Calculated properties

formula & system & theory & remark & result \\
\hline
amorphous In-Ga-Zn-O (In:Ga:Zn = 1:4:1) & O atom (bonded to 2 Ga and 1 Zn; 3.43 Å from the defect) at an O vacancy (charge +2; the missing O was bonded to 2 Ga and 2 Zn; nearest metals Ga at 2.0 Å, Zn at 2.4 Å, Ga at 2.8 Å, Zn at 2.9 Å and Zn at 3.3 Å) & LAK on r2SCAN geometries & such values missed their lab check; a learned potential made the glass & quadrupole coupling C_Q of ¹⁷O 3.04 MHz \\
amorphous In-Ga-Zn-O (In:Ga:Zn = 10:1:1) & O atom (bonded to 2 In, 1 Ga and 1 Zn; 2.98 Å from the defect) at an O vacancy holding one H (charge +1; as H on metal; the missing O was bonded to 3 In and 1 Ga; nearest metals Ga at 1.9 Å, In at 2.3 Å, In at 2.5 Å, In at 2.8 Å and In at 3.5 Å) & LAK on r2SCAN geometries & such values missed their lab check; a learned potential made the glass & quadrupole coupling C_Q of ¹⁷O 3.02 MHz \\
amorphous In-Ga-Zn-O (In:Ga:Zn = 2:1:3) & O atom (bonded to 2 In and 2 Zn; 3.80 Å from the defect) at interstitial H (charge -1; as H on metal; nearest metals Zn at 1.6 Å, Zn at 1.7 Å, Ga at 2.5 Å, Zn at 2.5 Å and Ga at 3.0 Å) & LAK on r2SCAN geometries & such values missed their lab check; a learned potential made the glass; usually not the lowest form at this charge & quadrupole coupling C_Q of ¹⁷O -1.99 MHz \\
amorphous In-Ga-Zn-O (In:Ga:Zn = 3:2:1) & O atom (bonded to 1 In and 2 Ga; 3.30 Å from the defect) at an O vacancy (charge 0; the missing O was bonded to 3 In and 1 Zn; nearest metals In at 1.9 Å, Zn at 1.9 Å, In at 2.1 Å, In at 3.2 Å and Zn at 3.5 Å) & HSE06 on r2SCAN geometries & such values missed their lab check; a learned potential made the glass; it may ionize in a larger cell & quadrupole coupling C_Q of ¹⁷O 6.53 MHz \\
amorphous gallium-zinc oxide (5:1 Ga:Zn) & O atom (bonded to 3 Ga; 2.40 Å from the defect) at interstitial H (charge -1; as H on metal; nearest metals Ga at 1.6 Å, Ga at 2.1 Å, Ga at 2.5 Å, Ga at 3.0 Å and Ga at 3.7 Å) & DFT-r2SCAN & such values missed their lab check; a learned potential made the glass; usually not the lowest form at this charge; includes a lasting rearrangement of the glass & quadrupole coupling C_Q of ¹⁷O 5.05 MHz; field-gradient asymmetry η 0.44 \\
amorphous gallium-zinc oxide (2:1 Ga:Zn) & O atom (bonded to 2 Ga and 1 Zn; 3.94 Å from the defect) at an O vacancy (charge +2; the missing O was bonded to 2 Ga and 1 Zn; nearest metals Zn at 1.8 Å, Ga at 2.1 Å, Ga at 2.6 Å, Zn at 3.0 Å and Ga at 3.3 Å) & HSE06 on r2SCAN geometries & such values missed their lab check; a learned potential made the glass & quadrupole coupling C_Q of ¹⁷O 4.09 MHz \\
amorphous In-Ga oxide (In:Ga = 1:2) & O atom (bonded to 1 In and 3 Ga; to 1 In and 2 Ga without the defect; 3.26 Å from the defect) at interstitial H (charge +1; as a hydroxyl; nearest metals Ga at 2.3 Å, Ga at 2.7 Å, In at 2.7 Å, Ga at 2.8 Å and Ga at 2.9 Å) & LAK on r2SCAN geometries & such values missed their lab check; a learned potential made the glass; includes a lasting rearrangement of the glass & quadrupole coupling C_Q of ¹⁷O 3.83 MHz \\
amorphous Ga-Zn oxide (Ga:Zn = 1:5) & O atom (bonded to 4 Zn; 3.72 Å from the defect) at an O vacancy (charge +2; the missing O was bonded to 1 Ga and 3 Zn; nearest metals Zn at 1.8 Å, Zn at 2.1 Å, Zn at 2.3 Å, Ga at 2.5 Å and Zn at 3.2 Å) & DFT-r2SCAN & such values missed their lab check; a learned potential made the glass & quadrupole coupling C_Q of ¹⁷O 2.12 MHz; field-gradient asymmetry η 0.44 \\